{"formula": "GeSe2 in the amorphous state", "case": "reaction Ge-Se + H2 → Ge-H + H-Se of one molecule with one Ge-Se bond, with the unreacted molecule near a typical 2.37 Å bond between the Ge to be attacked (4 Se neighbors) and the leaving Se (2 Ge neighbors, bond angle 98°)", "xc": "r2SCAN+rVV10", "remark": "a learned potential made the glass", "atoms-in-molecules (AIM) charge on the Ge undergoing attack [e]": 0.99, "Bader charge of the leaving selenium [e]": -0.49, "net Bader charge on the reacting molecule's attacking H [e]": -0.02, "AIM charge on the hydrogen atom being transferred [e]": 0.00}